Calculated properties

CuPt (No. 123), at 1.5 GPa by DFT (PBE) => avg. Fermi velocity v$_F$ 4.141 10⁵ m/s
Nb2SiS (Imm2), on the lattice of Nb2GeS by revTPSS => avg. Fermi velocity v$_F$ 3.199 10⁵ m/s
CuGaO2 (P3m1), at 2 GPa by r2SCAN+D4 => avg. Fermi velocity v$_F$ 1.590 10⁵ m/s, spin polarization around the Fermi energy -57.46 %, maximum local spin moment 0.166 μB
Pd$_2$AgCu (No. 225) by DFT (PBE) => avg. Fermi velocity v$_F$ 3.155 10⁵ m/s
RuRh (No. 166), -1.5% biaxial strain in the (11-20) plane by DFT (PBE) => avg. Fermi velocity v$_F$ 5.992 10⁵ m/s, mean in-plane normal stress in the tension-positive convention -9.884 GPa
LiIr (No. 187), +4.5% shear strain between [0001] and [11-20] by DFT (PBEsol) (remark: doubtful) => avg. Fermi velocity v$_F$ 4.989 10⁵ m/s
Cu$_3$In (No. 164) by WC => avg. Fermi velocity v$_F$ 8.905 10⁵ m/s
YGa$_3$ (No. 221), on the lattice of YAl3 by rSCAN (remark: doubtful) => avg. Fermi velocity v$_F$ 6.889 10⁵ m/s
AuGaO$_2$ (No. 156) by r2SCAN meta-GGA => avg. Fermi velocity v$_F$ 1.332 10⁵ m/s
TaN (P63mc) by DFT (PBE) (remark: doubtful) => avg. Fermi velocity v$_F$ 2.723 10⁵ m/s
AuSbS$_2$ (No. 12) by SCAN (remark: doubtful) => avg. Fermi velocity v$_F$ 8.837 10⁵ m/s
Se (No. 51), -1.2% biaxial strain in the (100) plane by r2SCAN+D4 (remark: doubtful) => avg. Fermi velocity v$_F$ 11.80 10⁵ m/s
ordered Cd$_{0.5}$Zn$_{0.5}$Se (No. 166) by DFT (PBE) => avg. Fermi velocity v$_F$ 4.219 10⁵ m/s
hcp Pd (P63/mmc), -2% biaxial strain in the (10-10) plane by DFT (PBE) (remark: doubtful) => avg. Fermi velocity v$_F$ 2.344 10⁵ m/s
PtTe2 (P-3m1) by vdW-DF-cx (remark: doubtful) => avg. Fermi velocity v$_F$ 5.413 10⁵ m/s
B2 IrAl (No. 221) by r2SCAN meta-GGA => avg. Fermi velocity v$_F$ 5.046 10⁵ m/s, orientationally averaged unscreened plasma frequency 4.317 eV, product of resistivity and electron mean free path, averaged over directions 24.51 10⁻¹⁶ Ω m²